| compound | system | method | remark | shortest distance from the molecule's H to the surface's N [Å] | shortest distance from the molecule's O to the surface's H [Å] | largest O-H bond stretch on adsorption [%] | net molecular charge in the adsorbed state (Bader partitioning) [e] |
|---|---|---|---|---|---|---|---|
| amorphous Si₃N₄ surface with 4.3 NH₂ nm⁻² and 4.3 NH nm⁻² | CF3COOH adsorbed, 1.16 nm² surface unit cell | r²SCAN+rVV10 | one patch of a glass that a learned potential made; the slab has a lower form | 1.73 | 2.28 | 6 | -0.11 |